compound; symmetry; system; method; remark; result
PbSb2O6-type SrSb2O6; -; +3% biaxial strain in (0001), no Poisson relaxation; CHGNet 0.3.0 (machine-learned potential); -; "E_strained − E_unstrained 19.62 meV atom⁻¹; ⟨σ_∥⟩ (tension positive) 6.580 GPa"
NbPF; Cmmm, No. 65; uniaxial strain ε = -3.6% along [010]; PBEsol; doubtful; E_strained − E_unstrained 23.67 meV atom⁻¹
ordered CsCl0.5Br0.5; C2/m, No. 12; +1.6% biaxial strain in (001), no Poisson relaxation; PBE; -; "E_strained − E_unstrained 1.656 meV atom⁻¹; ⟨σ_∥⟩ (tension positive) 0.393 GPa"
ordered In0.875Al0.125N; Pm, No. 6; +1% biaxial strain in (001), no Poisson relaxation; r2SCAN; -; "E_strained − E_unstrained 2.802 meV atom⁻¹; ⟨σ_∥⟩ (tension positive) 3.290 GPa"
TlBiMo2O6; Pmm2; -3% biaxial strain in the (100) plane; r2SCAN+rVV10; doubtful; E_strained − E_unstrained 30.76 meV atom⁻¹
Si2N2O; Cmc21; -1% uniaxial strain along [100]; PET-OMat-S (machine-learned potential); -; "E_strained − E_unstrained 1.086 meV atom⁻¹; longitudinal stress in uniaxial tension (+) or compression (−) -2.853 GPa"
ordered Sn0.125Ge0.125Si0.75; R3m, No. 160; biaxial ε_∥ = +3.6%, (0001) plane; PBE; -; "E_strained − E_unstrained 29.68 meV atom⁻¹; ⟨σ_∥⟩ (tension positive) 5.564 GPa"
TiSi3C4; P-4m2, No. 115; uniaxial strain ε = -1.2% along [001]; MACE-MPA-0 (machine-learned potential); -; "E_strained − E_unstrained 0.905 meV atom⁻¹; longitudinal stress in uniaxial tension (+) or compression (−) -2.117 GPa"
Ga4PAs2Sb; R3m, No. 160; biaxial ε_∥ = +3%, (0001) plane; PBEsol; -; "E_strained − E_unstrained 17.71 meV atom⁻¹; ⟨σ_∥⟩ (tension positive) 3.929 GPa"
Ta2O5; Cmmm; +1% biaxial strain in the (100) plane, other dimensions held; PET-MAD-S 1.6+D3(BJ) (machine-learned potential); -; "E_strained − E_unstrained 4.758 meV atom⁻¹; ⟨σ_∥⟩ (tension positive) 5.413 GPa"
In2Ga3P2As3; Cm, No. 8; biaxial ε_∥ = +1.5%, (010) plane; PBEsol; -; "E_strained − E_unstrained 4.446 meV atom⁻¹; ⟨σ_∥⟩ (tension positive) 2.060 GPa"
ordered In0.375Ga0.625Se; -; sheet, under an in-plane biaxial strain of -2%; SevenNet-l3i5 (machine-learned potential); -; "E_strained − E_unstrained 6.564 meV atom⁻¹; mean normal membrane stress (tension positive) -1.643 N/m"
SrPbRu2O6; I-42m, No. 121; +2.4% biaxial strain in (100), no Poisson relaxation; MACE-MPA-0 (machine-learned potential); -; "E_strained − E_unstrained 15.75 meV atom⁻¹; ⟨σ_∥⟩ (tension positive) 7.835 GPa"
ScVSiGe; Pmc2_1, No. 26; biaxial ε_∥ = -1.6%, (100) plane; PET-MAD-S 1.6 (machine-learned potential); -; "E_strained − E_unstrained 5.839 meV atom⁻¹; ⟨σ_∥⟩ (tension positive) -3.749 GPa"
BiSbTe2; P3m1, No. 156; +2.4% biaxial strain in (0001), no Poisson relaxation; SevenNet-l3i5+D3(BJ) (machine-learned potential); -; "E_strained − E_unstrained 9.830 meV atom⁻¹; ⟨σ_∥⟩ (tension positive) 1.919 GPa"
AlInMnNi; P4/mmm, No. 123; biaxial ε_∥ = +2%, (001) plane; MACE-MPA-0 (machine-learned potential); -; "E_strained − E_unstrained 3.347 meV atom⁻¹; ⟨σ_∥⟩ (tension positive) 1.829 GPa"